Computed values

According to r2SCAN+rVV10, a shorted ferroelectric capacitor with P4mm KNbO$_{3}$(001) meeting the terminal Ni plane of NiAl(001) at both interfaces (16 cation planes thick, ending in NbO2 below and KO above, CsCl-type NiAl strained to fit the film, abrupt single-domain model, polarized toward the top interface, reached by spontaneous reversal from the opposite polarity, at the interface that the polarization points away from) (remark: not checked against measurements) has a number of contacts per unit area between film O and electrode Ni atoms of 12.7 per nm², a closest O(film)···Ni(electrode) contact of 1.91 angstrom, a ⟨d⟩ of O(film)–Ni(electrode) contacts of 1.91 angstrom, a number of contacts per unit area between film Nb and electrode Ni atoms of 25.4 per nm², a closest Nb(film)···Ni(electrode) contact of 2.82 angstrom and a ⟨d⟩ of Nb(film)–Ni(electrode) contacts of 2.82 angstrom. At the LC-ωPBE-D3(BJ)/SMD//B3LYP-D4 level, the aqueous cleavage of the Si-O bond of Si(OH)F2-OSiH3 (a cluster model of SiO2) by HF (6 further explicit waters, etchant at 1 mol/L, associative path) (remark: this method missed its lab check) shows an activation free energy at 25 °C (largest rise from the reactants or any earlier minimum) of 46.6 kJ/mol and a log10 of the Eyring rate constant per bond (s⁻¹) at 25 °C and 1 M etchant of 4.6. According to HSE06 at r2SCAN's lattice, Si on Al's site next to a vacancy of N in wurtzite AlN [P63mc] (charge +1, Cs symmetry, atom: the defect's Si, with 3 N as neighbours) has a highest single-atom vibrational wavenumber with all other atoms frozen of 476 cm-1. According to GGA-PBEsol, the band of the C-C stretch of CH3 bonded to C (mixed with the skeletal bend at C bonded to three C and Pt; skeletal bend at Pt bonded to seven C and two Ru; one mode per cell) at the reacting site after the step Pt(MeCp)Me3 → Pt(MeCp)Me2* + Me* on O/Ru(0001) at θ = 1/4 ML, hcp hollow sites, (2×2) (cell area 1.0 nm²) (remark: the product may have lower forms) has a ⟨d⟩ of the stretching bonds of 1.485 angstrom. According to PBEsol on rescaled r2SCAN geometries, a free-standing 2.88 nm thick (101) film of Al3Ti [I4/mmm] (D022 structure, 33 atomic layers, both faces Al-terminated and cut 0.87 Å above the next Al layer, 300 K, current along [1-1-1]) (remark: not checked against measurements) has a ballistic conductance per unit width of 15.4 G₀/nm, a G$_{ballistic}$/A of 0.415 ×10¹⁵ S/m², a Sharvin conductance per unit area relative to the bulk value of 0.807 and a σ/σ$_{bulk}$ (same constant τ) of 0.662. At the r2SCAN+rVV10 level, Hf$_{0.5}$Zr$_{0.5}$O$_{2}$:Ti (Pca2₁, Ti on 12.5% of cation sites) (on a (111) polar-phase template at -2% epitaxial strain, in its own energetically favored orientation, one Hf$_{14}$Zr$_{14}$Ti$_{4}$O$_{64}$ quasirandom configuration) shows an average effective coordination number of O of 3.4 and a mean bond length around O of 2.103 angstrom. At the r²SCAN level, the 8 Ga atoms in non-crystalline In–Ga–Zn oxide with [In]:[Ga]:[Zn] = 5:1:3 (quenched sample no. 5, free of defects) (remark: not checked against measurements; a learned potential made the glass) shows an initial-state Ga 1s core-level shift (CLS) from the mean binding energy of all Ga sites, averaged over the 7 with 4 O nearest neighbours of 0.06 eV. At the HSE level, the (C$_{\mathrm{Si}}$ + N$_{\mathrm{Si}}$) complex in Si (total spin moment of 1 μB in the 0 charge state and 0 μB in the -1 charge state) (remark: such barriers missed their lab check, and real ones can be far lower) shows a classical electron capture barrier at charge 0 from the configuration coordinate diagram of 0.56 eV, an electron capture barrier from Marcus theory (initial charge state 0) of 0.41 eV and a Marcus hole-capture barrier, q = -1 of 0.45 eV. At the r2SCAN with semicore states level, an In atom (bonded to 6 O at 2.07 to 2.35 Å) (the higher in coupling of 2 such) in non-crystalline In–Ga–Zn oxide with [In]:[Ga]:[Zn] = 3:1:1 (quenched sample no. 7, free of defects) (remark: such values missed their lab check, which had only other elements; a learned potential made the glass; the sign means little, as η is near 1) shows a ¹¹⁵In nuclear quadrupole coupling constant (C_Q) of 225 MHz. According to r2SCAN+rVV10, polar o-HfO$_{2}$ co-doped on the cation sublattice with Y (12.5%) and Mo (6.25%) (fully relaxed, single Hf$_{26}$Y$_{4}$Mo$_{2}$O$_{64}$ SQS) has a mean Born dynamical charge of Y of 4.05 e, a mean Born dynamical charge of Hf of 5.23 e, a mean Born dynamical charge of Mo of 6.13 e and a mean Born dynamical charge of O of -2.57 e. At the RPBE//rev-vdW-DF2 level, the reaction (CH3)2NNH2* → N(CH3)2* + NH2* on Rh(111) precovered with 1.9 (MeCp) per nm² (surface cell area 1.57 nm²) (remark: any barrier to entering the layer is left out) shows an E$_{TS}$ relative to the gas-phase reactant of 0.70 eV. At the rev-vdW-DF2 level, an ordered monolayer of the carboxylic acid C5H10O2 (R-COOH → RCOO* + ½ H2, R = butyl) on bare Cu(110) (remark: this kind of calculation missed its lab check) shows an optimal packing density among 3.72, 4.46 and 5.58 (lowest energy per molecule) of 4.46 molecules/nm². According to r2SCAN molecular dynamics, one impact of a neutral 50 eV Ar atom on rearranged form of amorphous SiO2 with F (incident along the normal, aimed at a point 0.1 Å from the middle of the widest gap between the top atoms, on a line that passes 1.84 Å from F 0.5 Å below the top and 1.56 Å from O 1.2 Å below the top, slab at 0 K) (remark: the total energy wasn't well conserved; one trajectory, not a mean; a learned potential made the glass) has a final kinetic energy of the remaining atoms after 553 fs of 9.19 eV, a ΔE$_{pot}$ at end of run (553 fs) of 13.04 eV and a total energy absorbed by the damping that represents the bulk at the final time of 553 fs of 29.40 eV. According to harmonic transition-state theory on r2SCAN+rVV10//rev-vdW-DF2, Mo(C$_{6}$H$_{6}$)(CO)$_{3}$* → Mo(C$_{6}$H$_{6}$)(CO)$_{2}$* + CO* on NH-precovered Mo(110) (9.1 NH/nm²) (surface cell area 1.75 nm²) (remark: the same calculation in rev-vdW-DF2 missed its lab check on clean surfaces' barriers; the barrier may be too high, as the path starts above the reactants' lowest state; counts from the reactant's rearranged layer; the top may be too high, as its layer is in a higher form than the reactant's; may be too fast, as any rise to the separated fragments isn't counted) has a log10 of the unblocked reaction probability per gas-surface encounter at 300 °C (no blocking by the layer) of 0.0. According to ωB97M-V/SMD//B3LYP-D4 with 12 explicit outer waters, [Fe(C$_{6}$H$_{5}$O$_{2}$)(H$_{2}$O)$_{4}$]+ in aqueous media (octahedral, quintet, ligand bound by 1 phenolic O and 1 phenolic OH, protonated at coordinated phenolic O; ligand, in any protonation state: catecholate) has a net intrinsic atomic orbital charge of the outer-sphere water molecules of 0.33 e. At the r2SCAN+rVV10 level, a Nb monomer on bare TiC(100) shows a shortest distance to an C atom at the transition state of the lowest-barrier hop of 1.90 angstrom, a height above the topmost atom of the clean surface at the saddle point of the lowest-barrier hop of 1.95 angstrom, a Bader charge in the transition state (TS) of the easiest hop of 0.60 e and a magnitude of the adatom's Hirshfeld spin moment at the transition state of the lowest-barrier hop of 2.39 μB. At the r2SCAN with semicore states level, a Zn atom (bonded to 4 O at 1.97 to 2.14 Å) in amorphous oxide of In and Zn in the atomic ratio 1:3 (quenched sample no. 6, free of defects) (remark: such values missed their lab check; a learned potential made the glass) shows a ⁶⁷Zn C_Q of 19.0 MHz. According to RPBE on rescaled r2SCAN geometries, an extra S atom in amorphous Ti35Si22N43 (in one cell, at the highest saddle of the easiest endless path, with nearby atoms Ti 2.29, Ti 2.30, Si 2.39, Ti 2.46, Si 2.59 Å away, without zero-point energy) (remark: not checked against measurements; a site's energy may be too low, if the glass itself settled; for H in metallic glasses such barriers are mostly above the measured ones; a learned potential made the glass) has an E$_{a}$ for diffusion of 3.39 eV. At the rev-vdW-DF2 level, Ir(acac)3(ad) → Ir(CH$_{3}$C(O)CHC(CH$_{2}$)O)(acac)2(ad) + H(ad) at the iridium (100) surface (acac: acetylacetonate) shows a C-H bond length in the transition state (breaking bond) of 1.31 angstrom, an absolute value of the transition-state imaginary frequency, frozen slab of 318 cm-1, a net Bader charge on the adsorbate in the activated complex of -0.28 e and a ZPE correction to E$_{a}$,fwd of -0.14 eV. According to LAK on r2SCAN+rVV10 geometries, γ-InSe (R3m) with 3.12 at.% of the In sublattice occupied by Ge (5.3×10^20 cm^-3) (layered bulk, q = 0 dopants in a periodic supercell, site adjacent to 3 Se and 1 In on the +z side of its layer, cell fixed at the host r2SCAN+rVV10 lattice, dopant site 3m, spin-orbit coupling not included) (remark: not checked against measurements; another form is close in energy, and other methods may prefer it) has a conduction band velocity normalized to the undoped band's at the level one electron per dopant would reach (corrected for the dopant array's band folding) of 0.93, a spectral weight retained by the unfolded CB at the energy that one electron per dopant would fill it to of 94 %, a Ge-projected weight of the conduction band at the E$_{F}$ expected for one electron per dopant of 2.5 % and a replaced-atom character of the undoped conduction band at the energy corresponding to a filling of one electron per dopant of 1.3 %. At the r2SCAN+rVV10 level, an Al atom (in AlCl; bonded to Cl, and to 3 O of the surface) of the adsorbed product of the step O-H* + O-AlMeCl* → (O)2AlCl* + CH4 (earlier: AlMe2Cl monomer binds at O-H and loses Me as CH4) on a-InGaZnO$_{4}$ (6.9 OH/nm²) (adsorbate coverage of 0.86 per nm²) (remark: one small patch, and a learned potential made the glass; the surface is metastable, as it has a lower form; the product may have lower forms) shows a bond length d(Al-Cl) of 2.16 angstrom, a smallest r(Al–O) to a substrate atom of 1.73 angstrom, a largest Al(adsorbate)–O(surface) bond distance of 1.80 angstrom and a height h above the top non-H atom of the adsorbate-free slab of -0.1 angstrom. At the one-shot HSE06 on r2SCAN+rVV10 orbitals and geometries level, an isolated slab with 8 metal-atom layers built from bulk ferroelectric Pca21 Hf$_{0.5}$Zr$_{0.5}$O$_{2}$ in the (101) orientation (P along c, Hf and Zr in alternate planes, biaxial strain +1.5%, 1 OH⁻ on the positive polar surface and 1 H⁺ on the negative polar surface per 38 Å² cell) (remark: not checked against measurements; sensitive to the arrangement of H; the k-mesh can miss a band edge) shows an IP of the P+ surface of 7.67 eV, an ionisation energy at the polarisation's negative face of 6.14 eV, an electron affinity χ of the positively poled surface of 2.87 eV, an EA of the negatively polarized surface of 1.34 eV and a calculated bandgap energy (counting any surface states) of 4.80 eV. According to r²SCAN, an O atom (bonded to 1 In, 1 Ga and 1 Zn; 2.82 Å from the defect) at interstitial H (charge +1; as a hydroxyl; nearest metals In at 2.6 Å, Zn at 2.7 Å, In at 2.8 Å, Zn at 2.9 Å and In at 3.0 Å) in amorphous In-Ga-Zn oxide (In:Ga:Zn = 1:2:1) (remark: not checked against measurements; a learned potential made the glass; without the cell's charged background, about 0.2 eV higher per unit of positive charge; with the core hole its sign may differ) has an O 1s XPS binding energy shift (initial-state approximation) referenced to the mean of all O sites in the defect-free film of -0.41 eV and an initial-state O 1s core-level binding energy shift relative to the same atom in the defect-free structure of 0.21 eV. At the PBEsol ΔSCF on r2SCAN+rVV10 geometries level, a C atom (in CH4AlO; bonded to 3 H and Al) of the adsorbed product of the step O-AlMe2* + H2O → O-AlMe(OH)* + CH4 (earlier: AlMe3 monomer binds at O-H and loses Me as CH4) on amorphous HfO2 with 6.7 OH per nm² (coverage 0.84 per nm²) (remark: not checked against measurements; one small patch, and a learned potential made the glass; the product may have lower forms) shows a C 1s BE shift from the vapor-phase AlMe3 value for C with bonds to 3 H and Al of -1.32 eV. At the B2GP-PLYP-D3(BJ)//ωB97X-D3(BJ) level, the gas-phase dissociative electron attachment e⁻ + Mg(EtCp)(NH2) → Mg(NH2)⁻ + EtCp (remark: not checked against measurements) shows a minimum energy thermochemically required for the reaction at 0 K of 2.55 eV. According to HSE06 on r2SCAN+rVV10 geometries, polar orthorhombic (Pca21) Hf0.5Zr0.5O2 with Y on 12.5% of the cation sites and compensating vacancies on 3.12% of the O sites ((111) film at 0% biaxial strain, one quasi-random Hf14Zr14Y4O62 cell, lowest unconstrained path found for polarization reversal in 32 formula units) (remark: not checked against measurements) has an activation barrier for ferroelectric switching of 71.5 meV per formula unit. At the binary-encounter-Bethe (BEB) theory on G0W0 levels//ωB97X-D3(BJ) level, gaseous Nb(NMe2)3 (name: tris(dimethylamido)niobium) (remark: not checked against measurements) shows a peak electron-impact total ionization cross section (TICS) of 33.8 Å² and an E(σ$_{max}$) for electron-impact ionization of 70 eV. At the HSE06//r2SCAN+rVV10 level, the removal of one surface atom as Ge(g) on O adsorbed at 17.7 per nm² on H-terminated Ge(110) (one H on each top Ge) (1.36 nm² surface cell) (remark: not checked against measurements; a rebuilt layer, which a real surface needn't reach; an upper bound) shows an E$_{removal}$ (easiest site found, any ligands from the surface) of 8.31 eV. According to r²SCAN, an O atom (bonded to 2 Ga and 2 Zn; to 1 Ga and 3 Zn without the defect; 3.33 Å from the defect) at interstitial H (charge +1; as a hydroxyl; nearest metals Zn at 2.5 Å, Ga at 2.5 Å, Ga at 2.5 Å, Ga at 2.6 Å and Zn at 2.8 Å) in amorphous oxide of Ga and Zn in the atomic ratio 1:1 (remark: not checked against measurements; a learned potential made the glass; includes a lasting rearrangement of the glass; without the cell's charged background, about 0.2 eV higher per unit of positive charge; with the core hole its sign may differ) has an O 1s XPS binding energy shift (initial-state approximation) referenced to the mean of all O sites in the defect-free film of -0.38 eV and an initial-state O 1s core-level binding energy shift relative to the same atom in the defect-free structure of 0.20 eV. According to harmonic transition-state theory on r2SCAN+rVV10//rev-vdW-DF2, the reaction Si3H8* → SiH3SiH2* + SiH3* on Ni-terminated δ-Ni2Si(100) (axes b < a < c) precovered with 5.7 Cl per nm² (surface cell area 1.05 nm²) (remark: the same calculation in rev-vdW-DF2 missed its lab check on clean surfaces' barriers; the layer rearranges into a higher form than its reference, and a lower one may exist; an adsorbate has partly split; only an estimate, as no saddle converged) has a log10 of the reverse rate constant in s⁻¹ at 300 °C, per site at unit coverages of -8.7. At the binary-encounter-Bethe (BEB) theory on G0W0 levels//ωB97X-D3(BJ) level, gaseous VCl3I (name: trichloroiodovanadium) (remark: not checked against measurements) shows a Maxwell-averaged electron ionisation rate coefficient ⟨σv⟩ at T$_{e}$ = 2 eV of 4.8e-16 m³/s, a Maxwell-averaged electron ionisation rate coefficient ⟨σv⟩ at T$_{e}$ = 3 eV of 4.2e-15 m³/s, a Maxwell-averaged electron ionisation rate coefficient ⟨σv⟩ at T$_{e}$ = 5 eV of 2.8e-14 m³/s and a Maxwell-averaged electron ionisation rate coefficient ⟨σv⟩ at T$_{e}$ = 10 eV of 1.4e-13 m³/s. At the HSE level, N-on-O substitutional defect near the amorphous SiO$_{2}$/amorphous InGaZnO$_{4}$ heterointerface (site in the amorphous InGaZnO$_{4}$ film, 2.5 Å off interface 1, bonds to 1 gallium, 1 indium and 1 zinc) (remark: one site in one model; this method missed its lab check) shows an isotropic 14N hyperfine splitting constant of the atom bearing the most spin density, in the +4 charge state of 47.0 MHz.